DFT results

r2SCAN+rVV10 run on NbCu4S4Cl (C2) finished: density = 4.32 g/cm³, energy above competing phases = -4 meV/atom, cohesive energy = 4.38 eV/atom
r2SCAN+U fit to orders, Monte Carlo run on CrPdRbF6 (Pmmm) finished: Néel temperature by the fit to orders = 236 K
r²SCAN run on beta1-ThK2F6 finished: electronic permittivity by r2SCAN = 2.26
r²SCAN run on NiPtC6N6 (Fm-3m) finished: magnetic moment = 0.0 μB per atom
r²SCAN run on Be18Co2Cr2Mo (Fd-3m), ISPIN = 1 finished: formation energy = 0.0 eV per atom
r2SCAN+rVV10 run on NiTa2B2Se (Pmmn) finished: magnetic moment = 0.0 μB per atom
r2SCAN+rVV10 run on UNa2S3 (C2/m) finished: density = 4.63 g/cm³, energy above competing phases = -86 meV/atom, cohesive energy = 4.61 eV/atom, states at Fermi level = 0.16 per eV per atom
GGA-PBE run on Sc2H (Pn-3m) finished: volume = 17 Å³ per atom
r²SCAN run on MnLiSb (F-43m) finished: largest atomic moment = 4.31 μB, magnetisation = 0.00 T, lead of parallel spins over the best other order = -124 meV per magnetic atom
r²SCAN run on AuCu2LiF8 (P-1) finished: computed least direct gap = 1.44 eV
r²SCAN run on Mn5S6 (C2/m) finished: formation energy = -1.0 eV per atom
r²SCAN run on BeSrO2 (I-42d) finished: electronic permittivity by r2SCAN = 3.51
r²SCAN run on Be3FeMn2 (Cm) finished: density = 5.21 g/cm³, cohesive energy = 3.80 eV/atom, states at Fermi level = 0.439 per eV per atom
r²SCAN run on TaRhSn (P-62c) finished: volume = 18 Å³ per atom
r²SCAN run on Sc2RbCl6 (Fd-3m) finished: volume = 32 Å³ per atom
r2SCAN+rVV10 run on perovskite HfBaS3 finished: volume = 24 Å³ per atom